DFT results

| Compound | Space group | Case | Method | Remark | Result |
|---|---|---|---|---|---|
| AlBAs2 | P-4m2 | -1% biaxial strain in the (100) plane | PBEsol | - | volume 17.7 Å³/atom |
| ordered Mg0.5Hg0.5S | Pmn2_1 | using the MgHgSe2 cell parameters | SevenNet-l3i5 (machine-learned potential) | - | lowest optical phonon at the zone centre (negative if imaginary) 23.62 cm⁻¹ |
| Ni5AuSn6 | R-3 | under biaxial strain of -2.25% in the (0001) plane, other dimensions fixed | r2SCAN | - | lowest optical phonon at the zone centre (negative if imaginary) 69.66 cm⁻¹ |
| HfTiZnGa | I-4m2 | - | PET-OMAD-S (machine-learned potential) | - | shear modulus (Hill average) 53.13 GPa; Young's modulus (Hill average) 138.2 GPa; elastic constant C11 182.5 GPa; elastic constant C12 62.42 GPa; elastic constant C13 94.78 GPa; elastic constant C33 171.9 GPa |
| Li2ZnSiS4 | Pmn2_1 | - | PET-OMat-S+D3(BJ) (machine-learned potential) | without LO-TO splitting | highest zone-center phonon 539 cm-1 |
| BiCuO4 | Cmmm | +0.5% biaxial strain in the (001) plane | HISS | doubtful: it relaxed to a cell whose proportions differ from the given one's by over 8%; without LO-TO splitting | highest zone-center phonon 767 cm-1 |
| B11 TiAg | P4/nmm | +1.2% shear strain between [100] and [001] | r2SCAN | - | density of states within about 0.2 eV of the Fermi level 0.405 states/eV per atom; mean Fermi velocity 4.461 10⁵ m/s; energy relative to the unstrained cell 0.487 meV/atom; shear stress 0.755 GPa |
| Mg2Sc6O | Fm-3m | - | HSE06 | - | density of states within about 0.2 eV of the Fermi level 0.701 states/eV per atom; shear modulus (Hill average) 46.04 GPa; Young's modulus (Hill average) 111.7 GPa; elastic constant C11 103.0 GPa; elastic constant C12 46.04 GPa; elastic constant C44 63.56 GPa |